Computed values

PBEsol gives Ca3O2Se (space group I4/mmm) a density of 3.514 g/cm³, a mean distance to the nearest neighbour of 2.375 Å, a lattice constant a of 3.769 Å, a lattice constant c of 15.38 Å and a mean distance from the Ca site to its first shell of neighbours of 2.558 Å.
PBEsol gives rhombohedral CdAl (space group #166) a density of 6.142 g/cm³, a mean distance to the nearest neighbour of 2.945 Å, a lattice constant a of 2.945 Å, a lattice constant c of 15.05 Å and a mean distance from the Cd site to its 12 nearest neighbours of 2.988 Å.